Calculated properties

## BiPd12SbY2 (I4/mmm, No. 139)
AM05 results
remark: doubtful: it includes the strain energy of another functional's geometry
energy of mixing from YPd6Sb and YPd6Bi in the P4/mmm structure: 0.320 meV/atom